Calculated properties

dicesium trisulfide (Cs2S3) in Cmc2_1 was studied in r2SCAN+rVV10 and r2SCAN (remark: signs depend on the cell's orientation), where its piezoelectric charge constant (d15) equals 9.5 pC/N, its piezoelectric charge constant (d24) equals 3.7 pC/N, its piezoelectric charge constant (d31) equals -11.5 pC/N, its piezoelectric charge constant (d32) equals 4.4 pC/N and its piezoelectric charge constant (d33) equals 7.9 pC/N.

Within r2SCAN, ordered CdSiAs0.5P1.5 in C2 (remark: signs depend on the cell's orientation) is found to have a piezoelectric charge constant (d34) of 1.5 pC/N and a piezoelectric charge constant (d36) of 2.4 pC/N.

KPrSiSe4 in P21 was studied in r2SCAN+rVV10 and r2SCAN (remark: signs depend on the cell's orientation), where its piezoelectric charge constant (d34) equals -3.8 pC/N and its piezoelectric charge constant (d36) equals 2.5 pC/N.

Within r2SCAN+rVV10 and r2SCAN, Mo2SeS3 in P-6m2 (remark: signs depend on the cell's orientation) is found to have a piezoelectric charge constant (d22) of 0.0 pC/N.